Computed values

Task: estimate the PET-MAD (a learned potential) result for C moving between two O atoms bonded to the same Si⁴⁺ at the Si(110)/SiO2 interface (model A, around site 8, with Si–O–Si angles of 129° and 153°).
Answer: energy of formation relative to the atom in the silicon crystal 4.44 eV and hop reaction energy (EFS − EIS) -0.172 eV

Task: estimate the PET-MAD (a learned potential) result for the O–Si(IV)–O hop of sulfur around site 81 (∠Si–O–Si = 138° and 162°) in model C of amorphous SiO2.
Answer: energy of formation relative to the atom in the silicon crystal 2.51 eV and hop reaction energy (EFS − EIS) 0.653 eV

Q: What does PET-MAD (a learned potential) give for a single As hop via Si⁰-Si²⁺-O (Si(111)/SiO2 interface, model A, entry no. 8, r(Si-Si) = 2.41 Å, θ(Si-O-Si) = 130°, strain ε = -2.0%)?
A: The energy of formation relative to the atom in the silicon crystal is 2.54 eV and the hop reaction energy (EFS − EIS) is 1.20 eV.